First-principles data

Task: estimate the DFT-HSE06 result for Sr3C3Te (P-6m2).
Answer: theoretical bandgap 1.71 eV

Task: estimate the DFT-HSE06 result for Y5As2O10Cl (C2/m).
Answer: theoretical bandgap 4.33 eV